{"compound": "aluminum nitride (AlN)", "system": "pair made of Ge on the Al site and a N self-interstitial (Ge(Al)–N(i)), charge +1, spin 1/2, about Cs symmetry, nucleus: Al with 4 N at 1.86 to 1.88 Å, 1.88 Å from the atom with the most spin", "method": "PBEsol on HSE06 geometries", "²⁷Al quadrupolar coupling constant [MHz]": 8.67, "net unpaired spin inside the atomic Voronoi polyhedron [electrons]": 0.009}